Computed values

We ran hybrid DFT (HSE06) on As substituting for Sb (6-fold site) in Sb4Te3 [R-3m, no. 166] (1 in 28) (remark: doubtful) and found that its calculated largest eigenvalue gap in the neighborhood of the Fermi level is 0.278 eV and its calculated energy gap between occupied and unoccupied states is 0.278 eV.
When a neutral native As interstitial in Cs2As3 [Fmmm, no. 69] (30-atom cell) is calculated with hybrid DFT (HSE06) (remark: doubtful: a hybrid seldom loses a moment, so this one has probably kept a false state from its start), the calculated largest eigenvalue gap in the neighborhood of the Fermi level is 0.509 eV, the calculated energy gap between occupied and unoccupied states is 0.000 eV, the total spin moment m_s of the cell is 0.000 Bohr magnetons and the maximum local spin moment is 0.000 Bohr magnetons.